TASK predicts that an O vacancy with added H near the interface of SiO2 on the polar faces of 4H-SiC (0.9 Å into the amorphous SiO2 from interface 1, the Si face, (0001), of 4H-SiC against SiO2) (remark: one site in one model; shallow levels aren't counted; the passivant doesn't stay bonded at the defect) has a stable charge with the Fermi level at the VBM of 4H-SiC of 1 e and a stable charge with the Fermi level at the CBM of 4H-SiC of -1 e.